| compound | space group | system | functional | remark | result |
|---|---|---|---|---|---|
| ordered Sn0.5Si0.5O2 | P2, no. 3 | uniaxial strain ε = -2% along [010] | PBEsol+D3 | - | directionally averaged hole effective mass (harmonic mean) 4.870 m_0 |
| cubic PbTiO3 | Pm-3m | - | DFT-PBEsol | - | directionally averaged hole effective mass (harmonic mean) 0.416 m_0 |
| ScNbO4 | Cmmm, no. 65 | - | DFT-r2SCAN | - | directionally averaged hole effective mass (harmonic mean) 2.162 m_0 |
| Ba3Sn2O7 | I4/mmm | - | DFT-PBE | doubtful | directionally averaged hole effective mass (harmonic mean) 1.488 m_0 |
| TiGe3O8 | C2/m, no. 12 | (010) biaxial strain, ε = +2% | DFT-PBEsol | - | directionally averaged hole effective mass (harmonic mean) 1.554 m_0; energy relative to the unstrained structure 7.769 meV/atom; direction-averaged in-plane stress σip (positive for tension) 6.571 GPa |
| KTlAl2F8 | Cmmm, no. 65 | (001) biaxial strain, ε = +1% | revPBE | doubtful | directionally averaged hole effective mass (harmonic mean) 1.488 m_0 |
| Li4AgF5 | C2/m, no. 12 | (001) biaxial strain, ε = -1.5% | DFT-PBEsol | doubtful | directionally averaged hole effective mass (harmonic mean) 2.165 m_0 |
| ordered Na1.5Li1.5P | P3m1, no. 156 | - | RPBE | - | directionally averaged hole effective mass (harmonic mean) 0.479 m_0 |
| ordered W0.5Mo0.5SeTe | P3m1, no. 156 | (0001) biaxial strain, ε = +2.25% | DFT (LDA) | - | directionally averaged hole effective mass (harmonic mean) 0.872 m_0 |
| β-quartz SiO2 | - | at a pressure of 5 GPa | PBE+D3(BJ) | doubtful | directionally averaged hole effective mass (harmonic mean) 2.761 m_0 |
| YSc2Ga3N6 | P3m1, no. 156 | at a pressure of 3 GPa | DFT-PBEsol | - | directionally averaged hole effective mass (harmonic mean) 0.625 m_0 |
| Sb2SSeI2 | - | sheet, -3% biaxial strain in its plane | PBE+D3 | doubtful | directionally averaged hole effective mass (harmonic mean) 1.373 m_0 |
| ordered Sc0.75In0.25N | Cmmm, no. 65 | +2% [001] uniaxial strain, lateral dimensions fixed | DFT (LDA) | - | directionally averaged hole effective mass (harmonic mean) 0.395 m_0 |
| Sr2TiSnO6 | P4mm, no. 99 | (001) biaxial strain, ε = +2.25% | DFT-PBE | doubtful | directionally averaged hole effective mass (harmonic mean) 1.125 m_0 |
| LiAlHf2O6 | Pmm2, no. 25 | - | DFT-PBEsol | doubtful: two programs disagree under PBEsol | directionally averaged hole effective mass (harmonic mean) 1.807 m_0 |
| HfSSe | - | 2D slab, +1.6% uniaxial strain along the shortest lattice vector | DFT-r2SCAN | - | directionally averaged hole effective mass (harmonic mean) 0.217 m_0 |
| TiCoBi | F-43m, no. 216 | - | DFT-PBEsol | - | directionally averaged hole effective mass (harmonic mean) 0.672 m_0; G_Hill 61.99 GPa; Young's modulus (Voigt–Reuss–Hill average) 162.1 GPa; C11 251.7 GPa; C12 84.22 GPa |
| InScO3 | P3m1, no. 156 | - | DFT-r2SCAN | doubtful | directionally averaged hole effective mass (harmonic mean) 1.886 m_0 |
| H4MnO2BrCl | Cm | +1.5% uniaxial strain along [010], other dimensions held | DFT-r2SCAN | doubtful | directionally averaged hole effective mass (harmonic mean) 1.835 m_0 |
| YScGaN3 | Imm2, no. 44 | - | DFT (LDA) | - | directionally averaged hole effective mass (harmonic mean) 0.580 m_0 |
| beta-LiGaO2 | - | - | DFT-PBE | - | directionally averaged hole effective mass (harmonic mean) 1.157 m_0 |
| TiSiO4 | I41md | - | DFT-PBEsol | - | directionally averaged hole effective mass (harmonic mean) 1.532 m_0 |
| AlBN2 | P-4m2 | +2% biaxial strain in the (110) plane | DFT-PBEsol | - | directionally averaged hole effective mass (harmonic mean) 0.680 m_0; energy relative to the unstrained structure 8.552 meV/atom; direction-averaged in-plane stress σip (positive for tension) 8.462 GPa |
| Cd4HgTe5 | Imm2 | +1.5% uniaxial strain along [100], other dimensions held | DFT-PBEsol | doubtful: the gap is so narrow that the bands may be inverted | directionally averaged hole effective mass (harmonic mean) 0.094 m_0 |
| ordered AlSb0.8As0.2 | I-4, no. 82 | - | DFT (LDA) | - | directionally averaged hole effective mass (harmonic mean) 0.187 m_0 |
| scheelite-type YVO4 | - | - | PBE+U | - | directionally averaged hole effective mass (harmonic mean) 2.145 m_0 |
| ordered BeI1.25Br0.75 | P1, no. 1 | (001) biaxial strain, ε = -0.5% | r2SCAN+D3(BJ) | - | directionally averaged hole effective mass (harmonic mean) 2.741 m_0; energy relative to the unstrained structure 0.106 meV/atom; direction-averaged in-plane stress σip (positive for tension) -0.085 GPa |
| ordered PbZr0.5Ti0.5O3 | R3m, no. 160 | (0001) biaxial strain, ε = -1% | DFT-PBE | - | directionally averaged hole effective mass (harmonic mean) 0.679 m_0; energy relative to the unstrained structure 2.371 meV/atom; direction-averaged in-plane stress σip (positive for tension) -2.762 GPa |
| NaBiS2 | I41/amd, no. 141 | (001) biaxial strain, ε = +2% | DFT-PBEsol | - | directionally averaged hole effective mass (harmonic mean) 0.172 m_0; energy relative to the unstrained structure 8.342 meV/atom; direction-averaged in-plane stress σip (positive for tension) 2.890 GPa |
| ScGe2TaO6 | Fm-3m | at 4.5 GPa | TPSS | doubtful | directionally averaged hole effective mass (harmonic mean) 1.548 m_0 |
| ordered Ga0.75Al0.25P | P3m1, no. 156 | uniaxial strain ε = +2% along [0001] | rSCAN | - | directionally averaged hole effective mass (harmonic mean) 0.296 m_0; energy relative to the unstrained structure 4.524 meV/atom; uniaxial stress σ (positive in tension) 3.565 GPa |
| cubic K2SiF6 | Fm-3m, no. 225 | - | rev-vdW-DF2 | doubtful | directionally averaged hole effective mass (harmonic mean) 5.415 m_0 |